- MgK2Cl2I2 (I4/mmm), P = 1.5 GPa: MACE-MPA-0 (machine-learned potential) VRH shear modulus G 11.37 GPa, Young's modulus E in the Hill approximation 29.76 GPa, elastic stiffness c11 47.57 GPa, elastic stiffness c12 19.58 GPa, elastic stiffness c13 15.37 GPa, elastic stiffness c33 39.61 GPa
- MoP (P-6m2), +2.4% shear strain between [11-20] and [0001]: DFT-PBEsol DOS near EF (about ±0.2 eV) 0.386 states/eV per atom, avg. Fermi velocity vF 6.261 10⁵ m/s, strain energy 4.716 meV per atom, shear stress 4.443 GPa
- PtNiRuV (Pmmm): DFT-r2SCAN atomic volume 13.0 Å3/atom
- C14H12O8S4 (P-1): DD-r²SCANH computed Eg (direct) 2.773 eV
- ordered SnTe0.125Se0.875 (Cm): r²SCAN+rVV10 (remark: doubtful) electron effective mass 0.24 mₑ
- WSrPO2 (P4/mmm), P = 4 GPa: DFT-r2SCAN atomic volume 15.3 Å3/atom
- CrRuP2 (Pmc21): SevenNet-0 (machine-learned potential) VRH shear modulus G 61.27 GPa, Young's modulus E in the Hill approximation 161.0 GPa, polycrystalline Poisson's ratio ν (Hill average) 0.314, polycrystalline longitudinal sound velocity 5.653 km/s, transverse acoustic velocity vT in polycrystalline form 2.945 km/s, θD^el 421.2 K
- ZrTaSn2S8 (P2/m), -1.2% biaxial strain in the (100) plane: r²SCAN+D3(BJ) DOS near EF (about ±0.4 eV) 0.190 states/eV per atom, strain energy 1.842 meV per atom, mean biaxial stress (tension positive) -1.062 GPa
- Fe2Bi3ScO9 (C2/m): rMS-RPBEl DOS near EF (about ±0.4 eV) 0.318 states/eV per atom, DOS spin polarization near EF -63.40 %, maximum site-projected spin moment 1.631 μB
- Al3B4P5As2 (Imm2): mBEEF atomic volume 15.6 Å3/atom
- Cu3Pd2Ni2Fe (P4mm): DFT-PBEsol magnetization M 0.51 Bohr magnetons per atom
- Sr2ReCdO6 (Fm-3m): r²SCAN+D3(BJ) enthalpy of formation -2.30 eV atom⁻¹